Computed values

| formula | symmetry | case | functional | remark | result |
|---|---|---|---|---|---|
| Co₂In₂O₇ | I4₁/amd | - | DFT-HSE06 | - | optical dielectric constant 8.14; n 2.85; n_max − n_min 0.066; sub-bandgap reflectance 0.231; electronic polarizability 18.8 Å³ per formula unit |
| Ca₅Sb₃ | P6₃/mcm | - | r2SCAN+rVV10 | - | 1D u_rms(Ca) at 298 K 0.121 angstrom; 1D u_rms(Sb) at 298 K 0.097 angstrom |
| In₅As₃Se₃ | Pmm2 | - | r2SCAN+rVV10 | - | calculated smallest direct band-gap energy Eg,dir 0.40 eV |
| NaGdSe2 | R-3m | at 600 K | r2SCAN+rVV10 | - | median vg of heat-carrying phonons along the direction of lowest κ 1.1 km/s; median lifetime of heat-carrying phonons along the direction of lowest thermal conductivity 5.7 ps |
| orthorhombic-I zirconium dioxide | Pbca | 600 K | DFT-r2SCAN | - | cubic anharmonicity of the forces at classical thermal amplitudes as a percentage of the harmonic term 17; percent of heat-carrying phonon scattering due to four-phonon processes 8; percentage of κ_lat carried by phonon coherences 20 |
| Sr₂Ga₂SiO₇ | P2₁ | - | DFT-r2SCAN | - | powder d_eff 0.23 pm/V; largest second-harmonic generation d coefficient for all-parallel polarisations 0.40 pm/V; Miller coefficient 0.029 pm/V |
| CaLaAlO₄ | I4mm | - | DFT-r2SCAN | signs depend on the cell's orientation | piezoelectric modulus d15 -3.1 pC/N; piezoelectric modulus d31 7.7 pC/N; piezoelectric modulus d33 -19.4 pC/N |
| Ti₂AlC | R3m | C 1s core level, reference: graphite, in space group 194 | DFT-r2SCAN | - | binding energy relative to the Fermi level 281.65 eV; core-level shift -2.75 eV; initial-state contribution to the core-level shift -1.58 eV; final-state contribution to the core-level shift -1.17 eV |